Relaxed structures from a DFT study of these cases:
- an O vacancy with added 2 H near the interface of Al2O3 on In0.5Ga0.5As(110)
- an O vacancy near the interface of Al2O3 on In0.5Ga0.5As(110)

They can include metastable forms and reference structures, such as a clean host or a free molecule. Learned potentials proposed many of the starting structures, and made any amorphous part.

A periodic cell (Al60As54Ga30H6In24O89, charge +2), relaxed in r2SCAN:
263
Lattice="11.849 0 0 0 12.4576 0 0.4713 -0.3127 30.4117" pbc="T T T"
As 1.599 4.115 0.137
As 7.325 8.266 0.136
As 1.571 8.228 0.175
As 1.588 12.429 0.307
As 7.797 4.166 0.424
Ga 3.03 6.184 0.474
Ga 9.039 1.919 0.623
Ga 8.869 6.472 0.643
Ga 8.893 10.043 0.696
Ga 2.681 10.29 0.812
As 7.693 12.295 0.776
Ga 2.697 2.086 0.87
H 8.493 12.309 2.062
In 0.153 4.12 2.333
In 6.058 4.159 2.449
In 0.213 8.216 2.417
In 6.004 8.197 2.412
In 0.096 12.344 2.469
As 10.427 2.02 2.626
As 4.404 2.107 2.612
As 4.375 6.154 2.562
As 10.384 6.197 2.556
As 4.351 10.238 2.602
As 10.379 10.23 2.634
In 5.783 12.383 2.644
Ga 8.919 1.99 4.615
As 1.625 4.093 4.551
As 7.587 4.079 4.588
Ga 3.052 6.13 4.629
Ga 8.956 6.159 4.605
As 1.674 8.196 4.601
As 7.555 8.211 4.556
Ga 8.909 10.285 4.63
As 1.661 12.37 4.598
As 7.524 12.372 4.639
Ga 2.989 2.027 4.663
Ga 2.999 10.281 4.675
In 11.872 4.054 6.62
In 5.962 8.193 6.64
In 11.869 8.206 6.623
In 11.881 12.36 6.641
As 4.352 1.989 6.738
As 10.28 1.972 6.69
In 5.969 4.055 6.657
As 4.367 6.119 6.715
As 10.282 6.129 6.698
As 4.373 10.276 6.728
As 10.278 10.288 6.691
In 5.948 12.368 6.727
Ga 8.907 1.966 8.745
As 1.585 4.046 8.747
Ga 2.957 6.12 8.736
As 1.592 8.194 8.732
As 7.555 8.19 8.74
Ga 8.898 10.275 8.736
As 1.607 12.344 8.748
Ga 2.949 1.978 8.777
As 7.548 4.036 8.763
Ga 8.908 6.115 8.753
Ga 2.966 10.262 8.755
As 7.544 12.353 8.805
In 5.908 -0.109 10.847
As 10.236 1.95 10.846
In 5.918 4.018 10.806
In 11.843 4.021 10.827
As 4.343 6.104 10.79
In 5.945 8.168 10.796
In 11.836 8.185 10.796
As 4.361 10.244 10.812
As 10.224 10.259 10.831
In 11.839 12.329 10.797
As 4.314 1.954 10.869
As 10.239 6.094 10.864
Ga 2.984 6.109 12.82
Ga 8.77 10.275 12.824
Ga 2.968 1.936 12.94
Ga 8.825 1.946 12.875
As 1.648 4.028 12.894
Ga 8.816 6.059 12.891
As 7.473 8.143 12.943
As 1.623 8.185 12.856
Ga 3.049 10.221 12.878
As 1.667 12.281 12.851
As 7.424 -0.102 12.997
As 7.419 4.001 12.972
As 10.392 1.986 14.816
In 11.759 8.166 14.816
As 10.169 10.234 14.85
In 11.784 12.278 14.757
As 10.261 6.044 14.908
In 5.766 3.995 15.046
In 11.955 4.053 14.974
As 4.168 6.079 14.99
In 5.871 8.078 15.027
As 4.383 10.232 15.007
As 4.219 1.882 15.167
In 6.019 -0.089 15.255
Ga 8.537 10.295 16.664
Ga 2.449 6.32 16.768
Ga 2.736 9.84 16.777
Ga 9.254 1.976 16.934
As 7.726 3.93 16.88
Ga 8.974 6.048 16.983
As 1.518 12.103 16.965
Ga 2.668 2.01 17.103
As 0.976 8.197 17.131
As 7.491 8.045 17.166
As 1.288 4.121 17.347
As 7.69 0.032 17.401
H 3.54 9.489 18.166
H 7.129 3.813 18.256
O 3.531 6.643 18.29
H 10.642 9.953 18.392
O 10.482 2.531 18.457
Al 11.66 11.276 18.538
H 9.79 0.253 18.657
O 9.875 5.462 18.774
O 3.439 1.479 18.863
Al 11.069 4.175 18.918
O 10.632 0.132 19.135
O 5.059 4.118 19.126
Al 2.273 0.13 19.367
Al 3.884 5.366 19.438
Al 3.955 7.992 19.404
O 8.244 9.986 19.537
Al 7.192 8.553 19.625
O 5.348 9.119 19.561
O 8.932 7.752 19.848
O 0.979 11.168 19.804
Al 9.91 9.222 19.878
Al 11.176 1.713 20.001
Al 4.102 2.728 19.977
O 6.417 11.584 20.097
O 1.143 1.343 20.227
O 2.874 4.118 20.209
Al 9.071 6.097 20.246
O 3.376 11.314 20.234
O 6.012 2.325 20.406
Al 6.32 4.062 20.397
O 4.663 6.642 20.4
O 2.441 8.425 20.357
Al 5.022 10.641 20.415
O 7.421 5.451 20.495
O 0.898 5.81 20.491
O 10.951 3.564 20.638
Al 2.072 10.13 20.649
O 11.456 8.611 20.691
Al 6.43 0.699 20.791
Al 8.273 11.193 20.818
Al 0.949 7.46 20.967
O 10.059 10.664 20.965
O 8.174 0.564 21.079
O 6.845 8.015 21.381
Al 1.776 4.676 21.493
O 3.601 2.127 21.627
Al 6.001 6.411 21.558
O 10.725 1.179 21.69
Al 1.896 1.821 21.774
O 9.94 5.958 21.833
O 5.503 4.585 21.877
Al 11.291 9.988 22.044
O 5.318 0.409 22.073
Al 10.311 4.22 22.203
O 1.316 10.002 22.224
O 5.041 10.183 22.154
Al 9.072 1.439 22.268
O 7.793 10.512 22.421
O 1.178 3.243 22.466
O 8.824 3.18 22.599
Al 6.534 9.262 22.596
O 2.732 5.455 22.752
O 0.677 7.144 22.774
O 1.475 0.533 22.939
Al 4.876 1.973 22.987
Al 10.734 7.166 23.03
Al 11.532 0.433 23.087
O 5.256 6.676 23.125
O 10.522 8.89 23.224
Al 4.82 11.622 23.278
Al 4.443 5.072 23.363
O 11.15 11.26 23.381
O 9.008 0.446 23.723
O 11.213 4.421 23.701
Al 2.043 9.668 23.802
O 6.523 1.982 23.861
Al 2.057 6.633 23.948
O 2.979 8.197 23.886
O 4.343 3.427 24.01
Al 8.018 11.398 23.986
O 4.143 0.751 24.14
Al 7.645 3.337 24.112
O 6.224 8.751 24.224
O 3.271 10.921 24.18
O 6.319 11.711 24.215
Al 0.531 3.03 24.294
O 11.23 1.607 24.352
Al 4.619 7.675 24.432
Al 2.402 0.583 24.482
O 6.906 4.769 24.647
O 10.183 6.709 24.63
Al 10.784 10.04 24.649
O 2.123 2.271 24.92
O 3.735 6.038 24.932
O 0.759 9.673 24.971
O 8.926 10.283 24.983
Al 9.559 1.311 25.242
Al 6.07 0.69 25.293
O 8.873 2.956 25.343
Al 11.302 5.353 25.275
O 0.991 6.4 25.412
Al 3.749 2.828 25.56
O 12.145 3.854 25.863
Al 6.627 8.53 25.946
O 7.787 0.5 25.965
Al 3.384 11.079 26.024
O 2.107 -0.151 26.05
O 7.586 7.023 26.076
Al 9.338 7.042 26.172
O 4.896 8.2 26.159
O 5.061 1.829 26.327
Al 6.896 5.337 26.29
O 5.001 11.506 26.33
O 10.828 10.331 26.416
O 3.045 4.013 26.731
Al 3.855 5.632 26.678
O 10.271 5.666 26.776
Al 0.712 9.962 26.813
Al 9.041 10.118 26.817
O 10.151 1.461 26.883
O 2.585 9.751 26.862
O 7.197 9.849 26.96
O 5.442 5.447 27.133
Al 9.049 3.087 27.158
Al 1.246 6.839 27.161
Al 1.375 3.693 27.267
O 9.502 8.381 27.302
O 2.964 6.992 27.445
O 7.801 4.347 27.467
Al 3.803 8.596 27.539
O 12.204 8.29 27.608
Al 7.974 0.376 27.739
Al 5.816 10.767 27.724
Al 1.805 0.348 27.835
O 0.995 1.997 27.825
O 0.802 5.294 27.965
O 0.548 11.484 27.977
O 9.127 11.503 27.989
Al 5.003 1.241 28.087
O 6.338 -0.081 28.312
O 3.445 0.555 28.264
Al 11.138 1.883 28.265
O 8.084 2.033 28.262
O 10.454 3.532 28.339
Al 10.916 5.23 28.374
O 4.794 9.615 28.512
Al 10.717 8.266 28.643
Al 6.978 3.367 28.821
Al 10.77 11.503 28.802
O 5.457 2.622 28.999
O 10.54 6.619 29.375
O 10.72 0.734 29.517
O 10.603 9.831 29.504
H 4.574 5.88 29.742

A periodic cell (Al60As54Ga30H6In24O89, charge +2), relaxed in r2SCAN:
263
Lattice="11.849 0 0 0 12.4576 0 0.4713 -0.3127 30.4117" pbc="T T T"
As 1.606 4.112 0.143
As 1.587 8.22 0.18
As 7.332 8.272 0.157
As 1.592 12.419 0.316
As 7.809 4.168 0.44
Ga 3.047 6.173 0.481
Ga 9.05 1.927 0.648
Ga 8.877 6.482 0.668
Ga 8.898 10.054 0.713
Ga 2.69 10.282 0.828
As 7.698 12.301 0.787
Ga 2.703 2.078 0.875
H 8.497 12.312 2.075
In 0.17 4.106 2.35
In 0.232 8.202 2.428
In 6.016 8.181 2.436
In 6.076 4.139 2.476
In 0.112 12.331 2.489
As 10.442 2.007 2.649
As 4.414 2.091 2.619
As 4.391 6.134 2.571
As 10.4 6.184 2.57
As 4.364 10.223 2.616
As 10.396 10.216 2.64
In 5.797 12.369 2.667
As 7.609 4.048 4.615
As 1.643 4.064 4.57
Ga 3.075 6.097 4.644
Ga 8.978 6.13 4.627
As 1.698 8.165 4.61
As 7.575 8.181 4.574
Ga 8.932 10.255 4.637
As 1.683 12.343 4.614
Ga 3.011 2 4.68
Ga 8.942 1.96 4.652
Ga 3.021 10.253 4.694
As 7.546 12.342 4.656
In 11.899 4.01 6.648
In 11.901 8.159 6.639
As 10.306 1.928 6.732
In 6.004 4.009 6.696
As 4.396 6.071 6.727
As 10.309 6.086 6.717
In 5.988 8.149 6.665
As 4.401 10.235 6.745
As 10.311 10.243 6.685
In 5.976 12.329 6.749
In 11.91 12.321 6.664
As 4.379 1.949 6.753
As 1.631 8.134 8.743
Ga 8.935 10.219 8.724
Ga 2.984 1.927 8.799
Ga 8.946 1.907 8.808
As 1.61 3.988 8.777
As 7.589 3.977 8.804
Ga 2.993 6.055 8.754
Ga 8.942 6.059 8.781
As 7.587 8.134 8.758
Ga 3 10.207 8.777
As 1.643 12.293 8.766
As 7.58 12.296 8.821
As 4.397 6.015 10.797
In 5.979 8.093 10.818
In 11.877 8.104 10.807
As 4.401 10.175 10.829
As 10.279 10.195 10.794
In 11.884 12.276 10.822
As 4.357 1.89 10.885
As 10.266 1.882 10.938
In 5.978 3.936 10.866
In 11.879 3.95 10.873
As 10.271 6.024 10.894
In 5.951 12.283 10.866
Ga 3.056 5.993 12.834
As 1.694 8.065 12.846
Ga 8.809 10.209 12.76
As 1.673 3.941 12.946
Ga 8.853 5.978 12.93
Ga 3.08 10.127 12.89
As 1.739 12.214 12.857
Ga 3.033 1.878 12.97
Ga 8.869 1.858 13.006
As 7.469 3.918 13.05
As 7.518 8.08 12.956
As 7.451 12.273 13.021
As 10.323 10.117 14.682
In 11.821 8.003 14.781
In 11.858 12.238 14.752
As 10.401 1.87 15.03
In 11.98 3.94 15.047
As 10.276 5.928 14.954
As 4.279 5.98 14.989
In 5.912 8.014 15.04
As 4.363 10.129 15.036
As 4.302 1.827 15.191
In 5.919 3.903 15.21
In 6.007 12.23 15.264
Ga 8.668 10.128 16.394
Ga 2.529 6.294 16.701
Ga 2.672 9.819 16.788
As 1.538 12.118 16.996
Ga 2.733 2.027 17.1
As 7.901 3.681 17.067
Ga 9.018 5.89 17.063
As 0.975 8.113 17.116
As 7.568 7.955 17.167
As 7.796 12.226 17.246
Ga 9.643 1.688 17.38
As 1.403 4.157 17.356
H 3.48 9.475 18.195
O 3.558 6.686 18.253
H 7.247 3.752 18.435
H 10.623 10.083 18.359
O 10.752 2.835 18.534
Al 11.537 11.551 18.563
H 7.835 10.755 18.69
O 10.542 0.449 18.924
O 3.453 1.51 18.899
O 9.967 5.615 18.884
O 5.044 4.163 19.119
Al 11.31 4.467 19.173
Al 2.246 0.185 19.379
Al 3.886 5.421 19.414
Al 3.915 8.051 19.356
O 5.327 9.179 19.533
O 8.123 10.113 19.456
Al 7.114 8.552 19.599
Al 9.98 9.283 19.768
O 0.869 11.242 19.814
O 8.89 7.913 19.904
Al 11.191 1.809 19.983
Al 4.086 2.791 19.99
O 6.377 11.654 20.112
O 2.853 4.201 20.214
O 3.309 11.314 20.209
O 1.161 1.409 20.262
Al 9.043 6.228 20.276
O 2.371 8.423 20.318
O 5.994 2.39 20.435
Al 6.323 4.128 20.371
O 0.731 5.752 20.41
O 4.634 6.715 20.384
Al 4.975 10.693 20.405
O 7.394 5.557 20.483
O 11.456 8.664 20.628
Al 1.974 10.143 20.58
Al 6.384 0.763 20.822
O 10.96 3.652 20.785
Al 0.886 7.448 20.894
O 10 10.692 20.89
Al 8.259 11.285 20.876
O 8.127 0.625 21.115
O 6.8 8.086 21.371
Al 1.725 4.696 21.493
Al 5.962 6.472 21.548
O 3.589 2.216 21.65
O 10.706 1.206 21.666
Al 1.897 1.867 21.806
O 5.486 4.651 21.854
O 9.872 6.049 21.875
Al 11.263 10.045 22.002
O 5.248 0.455 22.073
O 5.013 10.233 22.141
O 1.279 10.042 22.191
Al 9.07 1.504 22.266
Al 10.234 4.305 22.263
O 7.78 10.565 22.432
O 1.188 3.288 22.514
O 8.778 3.233 22.624
Al 6.505 9.324 22.597
O 2.696 5.527 22.702
O 0.637 7.14 22.703
O 1.464 0.574 22.959
Al 4.847 2.026 23.004
Al 10.706 7.221 23.043
Al 11.519 0.486 23.067
O 5.224 6.726 23.118
O 10.508 8.945 23.183
Al 4.407 5.123 23.334
O 11.106 11.312 23.331
Al 4.775 11.664 23.27
O 8.989 0.504 23.722
O 11.179 4.484 23.729
Al 2.015 9.725 23.766
O 6.483 2.015 23.872
Al 2.025 6.682 23.925
O 2.94 8.247 23.859
O 4.317 3.49 24.015
Al 7.986 11.471 24.021
Al 7.605 3.364 24.13
O 4.116 0.8 24.162
O 6.195 8.796 24.216
O 3.251 10.96 24.172
O 6.277 11.746 24.197
O 11.213 1.655 24.342
Al 0.511 3.084 24.306
Al 4.581 7.727 24.418
Al 2.375 0.64 24.506
Al 10.759 10.093 24.619
O 6.897 4.812 24.656
O 10.176 6.79 24.652
O 2.102 2.322 24.946
O 3.685 6.086 24.907
O 0.735 9.733 24.94
O 8.903 10.321 24.969
Al 9.556 1.357 25.235
Al 6.008 0.701 25.309
Al 11.282 5.408 25.292
O 8.842 2.986 25.354
O 0.965 6.458 25.398
Al 3.733 2.882 25.57
O 7.751 0.494 25.948
O 12.126 3.904 25.874
Al 6.598 8.57 25.938
Al 3.362 11.114 26.016
O 2.084 -0.118 26.058
O 7.565 7.07 26.08
O 4.861 8.248 26.143
Al 9.315 7.095 26.188
O 5.037 1.879 26.34
Al 6.878 5.38 26.297
O 4.978 11.565 26.32
O 10.806 10.375 26.388
O 3.024 4.065 26.736
Al 3.825 5.683 26.656
O 10.241 5.709 26.783
O 2.558 9.789 26.849
Al 0.685 10.008 26.795
Al 9.024 10.159 26.807
O 10.131 1.488 26.881
O 7.173 9.894 26.944
O 5.412 5.51 27.109
Al 9.023 3.127 27.162
Al 1.222 6.885 27.157
Al 1.359 3.733 27.278
O 9.482 8.432 27.315
O 2.939 7.036 27.434
O 7.773 4.386 27.482
Al 3.775 8.637 27.53
O 12.181 8.337 27.598
Al 7.955 0.404 27.726
Al 5.795 10.811 27.714
Al 1.784 0.381 27.846
O 0.974 2.032 27.825
O 0.781 5.339 27.963
O 0.521 11.521 27.973
O 9.112 11.536 27.988
Al 4.983 1.286 28.099
O 8.059 2.06 28.248
O 6.317 -0.042 28.308
O 3.425 0.598 28.27
Al 11.116 1.917 28.263
O 10.434 3.567 28.331
Al 10.896 5.268 28.377
O 4.771 9.659 28.493
Al 10.702 8.305 28.651
Al 6.971 3.392 28.843
Al 10.751 11.537 28.814
O 5.444 2.659 29.017
O 10.533 6.657 29.378
O 10.709 0.77 29.52
O 10.595 9.866 29.512
H 4.587 5.869 29.745

A periodic cell (Al60As54Ga30H6In24O89, charge +2), relaxed in r2SCAN:
263
Lattice="11.849 0 0 0 12.4576 0 0.4713 -0.3127 30.4117" pbc="T T T"
As 1.633 4.125 0.133
As 1.607 8.233 0.174
As 7.342 8.268 0.162
As 1.62 12.437 0.305
As 7.817 4.162 0.437
Ga 3.069 6.19 0.476
Ga 9.057 1.917 0.65
Ga 8.886 6.473 0.663
Ga 8.913 10.04 0.721
Ga 2.716 10.295 0.807
As 7.713 12.292 0.792
Ga 2.738 2.096 0.861
H 8.518 12.303 2.076
In 0.194 4.122 2.337
In 0.252 8.217 2.421
In 6.033 8.2 2.441
In 6.093 4.159 2.474
In 0.137 12.345 2.475
As 10.466 2.022 2.636
As 4.437 2.108 2.616
As 4.41 6.154 2.57
As 10.42 6.197 2.561
As 4.382 10.243 2.607
As 10.419 10.231 2.642
In 5.818 12.385 2.67
Ga 8.968 1.991 4.636
As 1.668 4.093 4.559
As 7.635 4.08 4.604
Ga 3.097 6.129 4.641
Ga 9.005 6.16 4.619
As 1.72 8.195 4.604
As 7.602 8.212 4.571
Ga 8.959 10.286 4.645
As 1.708 12.371 4.601
Ga 3.034 2.029 4.673
Ga 3.044 10.281 4.686
As 7.572 12.373 4.654
In 11.927 4.054 6.637
In 11.926 8.206 6.634
In 11.937 12.36 6.65
As 4.408 1.99 6.744
As 10.337 1.971 6.708
In 6.027 4.054 6.68
As 4.422 6.118 6.722
As 10.338 6.13 6.708
In 6.02 8.192 6.663
As 4.428 10.275 6.736
As 10.335 10.287 6.701
In 6.004 12.369 6.746
Ga 3.021 6.116 8.748
As 1.657 8.192 8.737
As 1.673 12.344 8.749
Ga 3.014 1.979 8.79
Ga 8.978 1.964 8.774
As 1.647 4.044 8.761
As 7.621 4.033 8.777
Ga 8.977 6.113 8.772
As 7.623 8.188 8.755
Ga 3.03 10.26 8.769
Ga 8.97 10.273 8.755
As 7.614 12.351 8.816
In 6 4.013 10.825
As 4.427 6.095 10.79
In 6.018 8.163 10.813
In 11.908 8.181 10.805
As 4.436 10.24 10.822
As 10.297 10.258 10.849
In 11.912 12.327 10.8
In 5.98 -0.11 10.855
As 4.392 1.956 10.874
As 10.31 1.951 10.883
In 11.923 4.022 10.856
As 10.31 6.09 10.885
Ga 3.104 6.105 12.84
As 1.726 8.158 12.843
Ga 8.842 10.265 12.849
As 1.774 12.287 12.829
Ga 8.895 1.951 12.919
As 1.745 4.032 12.917
Ga 8.892 6.057 12.919
Ga 3.129 10.208 12.892
As 7.499 -0.108 13.002
Ga 3.065 1.94 12.956
As 7.491 4.003 12.999
As 7.547 8.143 12.954
In 11.868 12.262 14.696
In 11.842 8.153 14.77
As 10.281 10.216 14.819
As 10.471 1.974 14.861
As 10.323 6.036 14.939
In 12.023 4.055 14.976
As 4.301 6.122 15.014
In 5.851 3.995 15.081
In 6.041 8.119 15.103
As 4.427 10.197 15.051
In 6.057 -0.146 15.22
As 4.313 1.882 15.195
Ga 2.514 6.343 16.727
Ga 2.725 9.881 16.8
As 7.814 3.881 16.946
As 1.533 12.182 16.933
As 8.1 -0.106 17.047
Ga 9.044 6.01 17.037
Ga 2.715 2.027 17.098
Ga 9.472 2.038 17.065
As 0.996 8.194 17.115
Ga 9.339 10.104 17.092
As 7.7 8.072 17.215
As 1.372 4.159 17.338
H 3.495 9.538 18.213
H 7.345 -0.066 18.345
H 7.227 3.788 18.334
O 3.549 6.658 18.285
Al 11.541 11.3 18.375
O 10.681 2.605 18.49
O 9.935 5.479 18.845
O 3.425 1.472 18.885
O 5.032 4.115 19.128
Al 11.24 4.297 19.05
Al 2.221 0.114 19.346
O 10.652 0.157 19.274
Al 3.865 5.367 19.427
Al 3.92 7.987 19.423
Al 7.148 8.523 19.646
O 5.311 9.115 19.568
O 8.134 9.991 19.607
O 0.92 11.099 19.644
Al 9.852 9.25 19.781
O 8.9 7.768 19.919
Al 11.211 1.741 20.032
Al 4.069 2.734 19.988
H 10.4 12.029 20.04
O 6.33 11.646 20.064
O 2.836 4.137 20.213
O 3.302 11.294 20.237
O 1.162 1.323 20.28
Al 9.046 6.104 20.267
O 2.369 8.377 20.338
O 5.991 2.335 20.414
Al 6.292 4.07 20.4
O 0.761 5.74 20.447
O 4.623 6.636 20.421
Al 4.962 10.649 20.402
O 7.393 5.455 20.506
O 11.406 8.641 20.634
Al 1.978 10.095 20.564
O 10.969 3.56 20.712
Al 6.374 0.722 20.839
Al 0.857 7.426 20.906
O 10.026 10.731 20.903
Al 8.176 11.196 20.853
O 8.119 0.553 21.117
O 6.792 8.006 21.404
Al 1.717 4.657 21.493
Al 5.962 6.403 21.579
O 10.702 1.174 21.716
O 3.594 2.166 21.659
Al 1.904 1.807 21.817
O 5.465 4.583 21.884
O 9.893 5.949 21.861
Al 11.249 9.99 22.005
O 5.263 0.419 22.103
O 5.019 10.201 22.143
Al 10.27 4.217 22.238
O 1.266 10.026 22.173
Al 9.048 1.432 22.286
O 7.759 10.512 22.447
O 1.17 3.23 22.5
O 8.794 3.17 22.617
Al 6.492 9.262 22.605
O 2.675 5.471 22.727
O 0.619 7.129 22.721
O 1.46 0.527 22.98
Al 4.847 1.991 23.025
Al 10.682 7.168 23.029
Al 11.517 0.433 23.109
O 5.213 6.667 23.144
O 10.477 8.896 23.183
O 11.1 11.258 23.347
Al 4.779 11.621 23.287
Al 4.38 5.077 23.355
O 8.98 0.444 23.743
O 11.185 4.418 23.723
Al 2.004 9.689 23.756
O 6.492 1.983 23.881
Al 2.004 6.649 23.928
O 2.931 8.21 23.855
O 4.314 3.447 24.041
Al 7.979 11.406 24.019
Al 7.622 3.329 24.129
O 4.117 0.761 24.179
O 6.17 8.756 24.229
O 3.244 10.919 24.176
O 6.278 11.709 24.221
Al 0.508 3.031 24.319
O 11.211 1.6 24.379
Al 4.565 7.682 24.433
Al 2.377 0.596 24.521
O 10.155 6.729 24.639
Al 10.748 10.038 24.625
O 6.923 4.779 24.653
O 3.661 6.05 24.923
O 0.728 9.684 24.938
O 2.101 2.279 24.956
O 8.89 10.264 24.98
Al 6.021 0.673 25.319
Al 9.538 1.303 25.259
Al 11.27 5.359 25.286
O 8.848 2.943 25.361
O 0.947 6.418 25.4
Al 3.73 2.838 25.593
O 12.12 3.863 25.881
Al 6.584 8.531 25.95
O 7.754 0.472 25.972
Al 3.356 11.067 26.022
O 2.08 -0.164 26.07
O 7.555 7.033 26.087
Al 9.305 7.053 26.18
O 4.849 8.203 26.161
Al 6.876 5.338 26.294
O 4.969 11.517 26.335
O 5.047 1.843 26.353
O 10.8 10.338 26.391
Al 3.814 5.643 26.667
O 3.017 4.023 26.752
O 10.233 5.67 26.781
Al 0.679 9.97 26.796
Al 9.015 10.118 26.816
O 10.119 1.446 26.901
O 2.549 9.745 26.856
O 7.164 9.852 26.958
O 5.405 5.453 27.1
Al 9.018 3.086 27.171
Al 1.211 6.846 27.155
Al 1.35 3.697 27.289
O 9.477 8.39 27.311
O 2.927 6.993 27.447
O 7.768 4.346 27.484
Al 3.762 8.596 27.549
O 12.174 8.3 27.6
Al 7.953 0.368 27.748
Al 5.787 10.771 27.728
O 0.971 1.996 27.837
Al 1.783 0.342 27.862
O 0.77 5.304 27.967
O 0.517 11.481 27.98
O 9.107 11.494 27.997
Al 4.987 1.25 28.109
O 6.313 -0.082 28.322
O 3.426 0.574 28.266
Al 11.115 1.881 28.272
O 8.056 2.026 28.269
O 10.431 3.531 28.338
Al 10.886 5.233 28.376
O 4.758 9.623 28.511
Al 10.695 8.272 28.648
Al 10.749 11.503 28.816
Al 6.967 3.362 28.851
O 5.443 2.621 29.037
O 10.528 6.625 29.378
O 10.711 0.733 29.529
O 10.597 9.831 29.514
H 4.616 5.889 29.745
